Computed values

silver solute at the Σ3[1-10](112) symmetrical tilt grain boundary in body-centered cubic molybdenum, areal solute density 1/0.73 nm⁻² by DFT (PBEsol) (remark: only its sign in r2SCAN was checked against measurements) -> ΔW_sep per solute atom (Rice-Wang), as-cleaved solute site, negative for embrittlement -1.41 eV
Cl at the Rh(111)/β-Si3N4(0001) coincidence interface, areal solute density 1/1.56 nm⁻², commensurate 25:3 surface cells, θ = 30°, ε(Si3N4) = 2%, 2% by r2SCAN meta-GGA (remark: this method missed its lab check; an idealized interface, with no sites tried inside the Si3N4; the host has moments that may be an artifact; may not be fully relaxed; includes a transfer of charge that parted faces wouldn't have) -> Rice-Wang change in work of separation per solute atom, solute on the Si3N4 fracture surface (negative if embrittling) -2.46 eV, solute-induced change in the work of separation per unit area, with the solute left on the Si3N4 fracture surface -0.25 J/m2
Cl substituting for Ni at the Σ5 (310)[001] symmetric tilt grain boundary in CsCl-type NiAl, one solute atom per 0.78 nm² by DFT (PBEsol) (remark: not checked against measurements) -> change in Griffith work of interfacial separation per solute atom (Rice-Wang, negative if embrittling), solute at the energetically preferred site on either fracture surface -3.85 eV
Si on the Al site at the coincidence interface between RuAl(110) and Ta-terminated TaN(0001) in the WC structure, areal solute density 1/1.51 nm⁻², commensurate 6:10 surface cells, θ = 24.7°, ε(TaN) = 1.6%, -0.5% by RPBE (remark: the same calculation in r2SCAN missed its lab check; an idealized interface, with no sites tried inside the TaN; the conductor would break within itself first) -> Rice-Wang change in work of separation per solute atom, solute on the RuAl fracture surface (negative if embrittling) 0.10 eV
Cu segregated to the coincidence interface between Ru(0001) and Ta-terminated TaN(0001) in the WC structure, areal solute density 1/1.01 nm⁻², commensurate 16:13 surface cells, θ = 13.9°, ε(TaN) = 2.2%, 2.2% by RPBE (remark: the same calculation in r2SCAN missed its lab check; an idealized interface, with no sites tried inside the TaN; the conductor would break within itself first) -> Rice-Wang change in work of separation per solute atom, solute on the TaN fracture surface (negative if embrittling) -0.67 eV
Cl substituting for Si at the coincidence interface of Si-terminated CoSi2(111) with N-terminated wurtzite AlN(000-1), areal solute density 1/1.10 nm⁻², commensurate 9:13 surface cells, θ = 13.9°, ε(AlN) = 0.7%, 0.7% by r2SCAN meta-GGA (remark: this method missed its lab check; an idealized interface, with no sites tried inside the AlN; may not be fully relaxed; the conductor would break within itself first) -> Rice-Wang change in work of separation per solute atom, solute on the CoSi2 fracture surface (negative if embrittling) -1.66 eV, solute-induced change in the work of separation per unit area, with the solute left on the CoSi2 fracture surface -0.24 J/m2
interstitial nitrogen at the coincidence interface joining Si-terminated NiSi2(111) and Ta-terminated WC-type TaN(0001), areal solute density 1/0.88 nm⁻², commensurate 7:12 surface cells, θ = 10.9°, ε(TaN) = -1%, -1% by RPBE (remark: the same calculation in r2SCAN missed its lab check; an idealized interface, with no sites tried inside the TaN; the conductor would break within itself first) -> Rice-Wang change in work of separation per solute atom, solute on the TaN fracture surface (negative if embrittling) -2.00 eV
Mo at the Σ11 (113)[1-10] symmetric tilt grain boundary in fcc Rh, one solute atom per 0.84 nm² by r2SCAN meta-GGA (remark: only its sign was checked against measurements) -> change in Griffith work of interfacial separation per solute atom (Rice-Wang, negative if embrittling), solute at the energetically preferred site on either fracture surface -0.05 eV, ΔW_sep (solute at its lowest-energy fracture-surface site) -0.01 J/m2
Ru at the coincidence interface of Mo(110) with TiN(001), one solute atom per 0.84 nm², matched at 12:10 surface cells, rotated by 26.2°, TiN strained by -1.9% and -4.1% by r2SCAN meta-GGA (remark: this method missed its lab check; an idealized interface, with no sites tried inside the TiN; the fracture surfaces are metastable) -> Rice-Wang change in work of separation per solute atom, solute on the TiN fracture surface (negative if embrittling) 3.39 eV, solute-induced change in the work of separation per unit area, with the solute left on the TiN fracture surface 0.64 J/m2
Cu_Al at the Σ3 (112)[1-10] STGB in CsCl-type RhAl, areal solute density 1/0.87 nm⁻² by DFT (PBEsol) (remark: not checked against measurements) -> change in Griffith work of interfacial separation per solute atom (Rice-Wang, negative if embrittling), solute at the energetically preferred site on either fracture surface 0.56 eV
Mn at the Σ11 (332)[1-10] symmetric tilt grain boundary in fcc Cu, one solute atom per 1.20 nm² by RPBE (remark: only its sign in r2SCAN was checked against measurements) -> change in Griffith work of interfacial separation per solute atom (Rice-Wang, negative if embrittling), solute at the energetically preferred site on either fracture surface 0.18 eV
Cu-doped Σ3 (111)[1-10] symmetric tilt grain boundary of fcc Al, areal solute density 1/0.83 nm⁻² by RPBE (remark: only its sign in r2SCAN was checked against measurements) -> change in Griffith work of interfacial separation per solute atom (Rice-Wang, negative if embrittling), solute at the energetically preferred site on either fracture surface 0.00 eV
Sb substituting for Si at the Σ5 (310)[001] symmetric tilt grain boundary in fluorite CoSi2, one solute atom per 0.89 nm² by DFT (PBEsol) (remark: not checked against measurements; the fracture surfaces are metastable) -> change in Griffith work of interfacial separation per solute atom (Rice-Wang, negative if embrittling), solute at the energetically preferred site on either fracture surface -1.92 eV
Si substituting for Al at the (112)[1-10] symmetric tilt grain boundary in θ-CuAl2, one solute atom per 0.83 nm² by RPBE (remark: not checked against measurements; the fracture surfaces are metastable) -> ΔW_sep per solute atom (Rice-Wang), as-cleaved solute site, negative for embrittlement -0.25 eV
Mg at the Cu/TaN coincidence phase boundary, (111) plane of Cu against the Ta-terminated (0001) plane of WC-type TaN, areal solute density 1/0.66 nm⁻², commensurate 4:3 surface cells, θ = 30°, ε(TaN) = -0.6%, -0.6% by DFT (PBEsol) (remark: the same calculation in r2SCAN missed its lab check; an idealized interface, with no sites tried inside the TaN; the conductor would break within itself first) -> solute-induced change in the work of separation per solute atom in the Rice-Wang model, solute on the Cu side after fracture (negative = embrittling) -0.60 eV
C atom at the Cu/Ta2N coincidence interface with Cu(111) parallel to Ta-terminated trigonal Ta2N(0001), areal solute density 1/0.72 nm⁻², commensurate 13:9 surface cells, θ = 13.9°, ε(Ta2N) = -1.2%, -1.2% by r2SCAN meta-GGA (remark: this method missed its lab check; an idealized interface, with no sites tried inside the Ta2N; the conductor would break within itself first) -> Rice-Wang change in work of separation per solute atom, solute on the Ta2N fracture surface (negative if embrittling) -0.80 eV, solute-induced change in the work of separation per unit area, with the solute left on the Ta2N fracture surface -0.18 J/m2